According to hybrid DFT (HSE06), an added C atom (bonded to 1 C at 1.42 Å and 3 Si at 1.80 to 1.94 Å; 3.1 Å into the 4H-SiC from the interface at the Si face (0001) of 4H-SiC) at interstitial C (charge -1; spin moment 1 μB; 3.1 Å into the 4H-SiC from the interface at the Si face (0001) of 4H-SiC) in a stack of SiO2 on polar 4H-SiC surfaces (remark: one small model of the interface) has a carbon partial atomic charge (IAO scheme, ground state) of -0.87 e.